First-principles data

## tetragonal TiIrCu$_2$ [P4/mmm]
PET-OMat-S (machine-learned potential) results
bulk modulus: 180 GPa

## monoclinic BaSr$_3$AsSe$_2$I [Pm]
GGA-PBEsol results
bulk modulus: 38 GPa

## LaRh2B2P [I4/mmm]
HSE results
bulk modulus: 153 GPa

## cubic Pt$_6$AgSb [Fm$\bar{3}$m]
HSE results
bulk modulus: 223 GPa

## tetragonal MgCdSi$_2$P$_4$ [I$\bar{4}$]
PET-OMAD-S (machine-learned potential) results
bulk modulus: 78 GPa

## monoclinic Cs$_2$RbTlPd$_2$S$_4$ [Cm]
GGA-PBEsol results
bulk modulus: 27 GPa

## SnCuGe [F-43m]
GGA-PBEsol results
bulk modulus: 84 GPa

## tetragonal BeCdGe$_2$As$_4$ [I$\bar{4}$]
PET-OMat-S (machine-learned potential) results
bulk modulus: 59 GPa

## trigonal Zr$_4$In$_2$BN [P$\bar{3}$m1]
GGA-PBEsol results
bulk modulus: 121 GPa

## rhombohedral SrIn$_2$P$_2$ [R$\bar{3}$m]
PET-OMat-S (machine-learned potential) results
bulk modulus: 50 GPa

## orthorhombic Li$_4$CuNI$_2$ [Immm]
DFT-LDA results
bulk modulus: 36 GPa

## monoclinic MgZnPoTe [Cc]
PET-MAD-S 1.6 (machine-learned potential) results
bulk modulus: 38 GPa

## tetragonal Ca$_4$Ag [I4/m]
DFT-LDA results
bulk modulus: 24 GPa

## tetragonal Zr$_8$Co$_2$CuNi [P422]
GGA-PBEsol results
bulk modulus: 128 GPa

## hexagonal ZrAgIn [P6$_3$/mmc]
GGA-PBEsol results
bulk modulus: 111 GPa

## trigonal BaCaOsO$_6$ [P3]
MACE-MPA-0 (machine-learned potential) results
bulk modulus: 68 GPa